Ca3As2S6(1-10) slab (space group P-1, #2), against: CdTe by band alignment in G0W0 (on r2SCAN's bands) -> IP (G0W0) 5.36 eV, depth of the G0W0 quasiparticle conduction band edge below the vacuum level 2.16 eV, electron injection barrier from CdTe (G0W0) 2.33 eV, G0W0 hole injection barrier from CdTe -0.93 eV, G0W0 limiting barrier height from CdTe -0.93 eV
Rb3Mg2ZnAs3(001) slab (space group Pmmn, #59) by band alignment in G0W0 (on r2SCAN's bands) -> IP (G0W0) 2.27 eV, depth of the G0W0 quasiparticle conduction band edge below the vacuum level 0.32 eV